Computed values

MgRu2O6 in P4_2/mnm, Be(i) | r2SCAN | volume occupied by a single inserted Be atom: 3.5 Å^3 | change in total magnetic moment of the cell on adding one Be atom: 1.67 μ_B
Ba2Y2O5 in C2/m, Be(i) | r2SCAN | volume occupied by a single inserted Be atom: 7.4 Å^3 | change in total magnetic moment of the cell on adding one Be atom: 0.00 μ_B
GdScO2 in R-3m, Be(i) | r2SCAN | volume occupied by a single inserted Be atom: 6.1 Å^3 | change in total magnetic moment of the cell on adding one Be atom: 0.06 μ_B
ThFeAsN in P4/nmm, interstitial Be | r2SCAN | volume occupied by a single inserted Be atom: -3.1 Å^3 | change in total magnetic moment of the cell on adding one Be atom: 0.35 μ_B
La2NiGa in P2_1/m, Be(i) | r2SCAN (remark: with one Ni atom pushed out of its site) | volume occupied by a single inserted Be atom: 11.0 Å^3
sapphire (Al2O3), Be(i) | r2SCAN | volume occupied by a single inserted Be atom: 16.8 Å^3 | change in total magnetic moment of the cell on adding one Be atom: 0.00 μ_B
NaGaO2 in Pbca, Be(i) | r2SCAN | volume occupied by a single inserted Be atom: 10.6 Å^3 | change in total magnetic moment of the cell on adding one Be atom: 0.00 μ_B
Mn2FeGe3 in Cmmm, Be(i) | r2SCAN (remark: with one Mn atom pushed out of its site) | volume occupied by a single inserted Be atom: 1.2 Å^3